1. CsBiCuCl5 (C2/c): r²SCAN+rVV10 mean Bader charge (Cs) 0.88 e, mean Bader charge (Bi) 1.72 e, mean Bader charge (Cu) 0.70 e, mean Bader charge (Cl) -0.66 e